Computed values

1. F₆PtTl₂ [P-3m1, no. 164], uniaxially strained by -3% along [1-100]: DFT-PBEsol atomic volume 16.0 Å3/atom